Formula  Case  Theory  Remark  ¹¹⁵In NMR quadrupolar coupling parameter C_Q [MHz]
InGaZnO4 (amorphous, low density, 5.24 g/cm³)  In atom (bonded to 6 O; 2.86 Å from the defect) at interstitial H (charge +1; as a hydroxyl; nearest metals Zn at 2.6 Å, Zn at 2.6 Å, In at 2.8 Å, In at 2.9 Å and Ga at 3.2 Å)  LAK on r²SCAN geometries  such values missed their lab check, which had only other elements; a learned potential made the glass  263